DFT results

- CrAuS2 (#166), +1% biaxial strain in the (10-10) plane: WC maximum site-projected spin moment 2.871 μB
- CrSbF6 (#148), +1.5% shear strain between [1-100] and [0001]: GGA-PBEsol maximum site-projected spin moment 2.508 μB, strain energy per atom 0.368 meV per atom, tangential stress 0.523 GPa
- β-TiBr3 (P63/mcm), at 2 GPa: DFT-LDA maximum site-projected spin moment 0.000 μB
- ZrMnF6 (#148), on the lattice of MnVF6: HSE maximum site-projected spin moment 4.639 μB
- orthorhombic CuGeO3: vdW-DF2 (remark: not the ground state) maximum site-projected spin moment 0.052 μB
- NiPSe3 (#12), +1.2% biaxial strain in the (001) plane: HSE12s (remark: not the ground state) maximum site-projected spin moment 1.639 μB
- CoYF6 (#148): r²SCAN maximum site-projected spin moment 3.226 μB
- Mn2Bi (P4/nmm): r²SCAN (remark: not the ground state) maximum site-projected spin moment 4.168 μB
- PdNi2O4 (#65): HSE maximum site-projected spin moment 1.726 μB
- NiC2N2SeS (#8): rVV10 maximum site-projected spin moment 1.304 μB
- MnRb2I4 (#139), -2.25% biaxial strain in the (001) plane, other dimensions held: r2SCAN+rVV10 maximum site-projected spin moment 4.551 μB
- NiAl2S4 (C2/m), on the lattice of NiGa2S4: optB86b-vdW maximum site-projected spin moment 1.202 μB
- Cd3HgMn2Te6 (P3m1), on the lattice of Cd3HgZn2Te6: CAM-B3LYP maximum site-projected spin moment 4.643 μB
- 2H-VTe2 (#194): r2SCAN+rVV10 maximum site-projected spin moment 1.266 μB
- double perovskite ErBa2SbO6: HSE maximum site-projected spin moment 2.955 μB
- MnTe (#36), +2.4% biaxial strain in the (100) plane: optB88-vdW+U+SOC maximum site-projected spin moment 4.501 μB, maximum absolute local orbital moment 0.017 μB [lab value: unstrained MnTe (NiAs type, P63/mmc): ordered moment = 5 μB (for Mn)]